First-principles data

crystal & space group & case & method & remark & isotropic ²⁷Al hyperfine coupling a [MHz] & axial ²⁷Al hyperfine coupling b (A∥ = a + 2b) [MHz] \\
\hline
aluminium nitride & - & Zn_{Al}–V_{N}, charge +1, spin 1/2, about Cs symmetry, nucleus: Al with 4 N at 1.88 to 1.91 Å, 2.99 Å from the atom with the most spin, mean of 2 alike & r2SCAN on HSE06 geometries & the isotropic part lacks core polarization & 6.44 & 0.52 \\
θ-aluminum(III) oxide & #12 & Mg_{Al} center, charge +1, spin 1, on the Al site with 6 O at a mean 1.93 Å, about Cs symmetry, nucleus: Al with 4 O at 1.73 to 1.83 Å, 1.83 Å from the atom with the most spin, mean of 2 alike & r2SCAN on HSE06 geometries & the isotropic part lacks core polarization & -10.1 & 0.39 \\